First-principles data

HSE06@PBE predicts that ordered In₀.₅Ga₀.₅S₀.₅Se₀.₅ (space group P3̄m1, #164) has a calculated bandgap energy of 1.3 eV.
HSE06@PBE predicts that defect chalcopyrite cadmium indium telluride has a calculated Eg^dir of 1.399 eV. As measured, it has a smallest direct gap of 1.25 eV.
rev-vdW-DF2 gives AgSb₂AlS₅ (space group P3m1, #156) an enthalpy of formation of -0.5 eV per atom.
PBE predicts that Pt₄Co₂Ge₃ (space group Amm2, #38) has an enthalpy of formation of -0.2 eV per atom.